DFT results

crystal  space group  system  method  remark  work function [eV]
Ni5AsTe2  I4/mmm, #139  2D form, layer number N = 1  optB88-vdW  -  4.24
NbCoSi  P4/nmm  (001) surface, 12.3 Å film  r²SCAN  -  3.29
Au5Cu2  C2/c  (110) surface, 8.9 Å film  GGA-PBEsol  -  5.09
WPtCu(100) surface  P4/nmm, #129  5.5 Å thick  GGA-PBEsol  -  4.79
Ru4AuAl5(110) surface  P4/mmm, #123  4.3 Å thick  r²SCAN  -  4.69
TiNbMo4Ru2(11-20) surface  R-3m, #166  4.4 Å thick  HISS  -  4.42
ScZrP2(110) surface  P4/mmm, #123  5.2 Å thick  LDA+SOC  doubtful  4.07
CaFeSn3(100) surface  I4mm, #107  4.7 Å thick  SCAN+rVV10  doubtful  4.15
HfTi3Pd2(110) surface  P4mm, #99  6.6 Å thick  r²SCAN+rVV10  -  4.08
Ca3La4(101) surface  I4/mmm, #139  7.4 Å thick  r²SCAN+D3(BJ)+SOC  -  2.83
TaSe2  -  2D form  HSEsol  -  5.66
MoAl2  Cmcm  (001) surface, 11.0 Å film  GGA-PBEsol  -  4.39
TaMn  Pm-3m  (110) surface, 10.7 Å film  HSE  doubtful  4.81
Ir3ZnGa2(110) surface  P4/mmm, #123  6.4 Å thick  HSE  -  4.97
ZrIr2(001) surface  I41/amd, #141  6.2 Å thick  HSE  -  4.69
Sb4STe5  -  bismuth-for-tellurium substitution (site 3 of 3) in a sheet, 1-in-10 replacement  GGA-PBEsol  doubtful  4.83
AlB2-type BaGa2(11-20) surface  P6/mmm, #191  17.5 Å thick  r²SCAN+rVV10  -  3.17
VFePt2(100) surface  Pmmn, #59  6.4 Å thick  r²SCAN  doubtful  4.86
ZrTiNbN3(110) surface  I4mm, #107  8.8 Å thick  WC  -  2.69
Hf2ZrTiN2(010) surface  Amm2, #38  3.7 Å thick  HSE  -  3.75
CsCuBr3  I4/mmm  (100) surface, 11.0 Å film  LDA  doubtful  6.08
Mg2YPd4Al(11-20) surface  R-3m, #166  9.0 Å thick  r²SCAN  -  3.89
SrCa2Au(110) surface  P4mm, #99  10.6 Å thick  LDA  -  1.89
RhNi2Te6(10-10) surface  P-31m, #162  11.6 Å thick  r²SCAN+rVV10  -  5.10
Ti4Co  I4/m  (100) surface, 14.0 Å film  BLYP  -  3.32
Y3AlSe2  -  (001) surface slab, about 13 Å thick, orientation given in the ordered crystal's axes, with lutetium in place of the outermost yttrium  optPBE-vdW  -  3.28
Zr3AuC(110) surface  Cmcm, #63  12.9 Å thick  vdW-DF3-opt2  -  3.42
Pd2Ni2Zn3(110) surface  R-3m, #166  10.5 Å thick  r²SCAN  -  4.21
LaNi4Zn2  I4/mmm  (101) surface, 11.7 Å film  r²SCAN  -  4.52
Cu3Sn  -  (001) surface slab, ca. 10 Å thick, outermost tin exchanged for indium  optB88-vdW  -  4.40
TiNb(110) surface  I4/mmm, #139  11.4 Å thick  vdW-DF2  -  3.89
CaYCu2Ge2(11-20) surface  P-3m1, #164  8.4 Å thick  GGA-PBEsol  -  3.89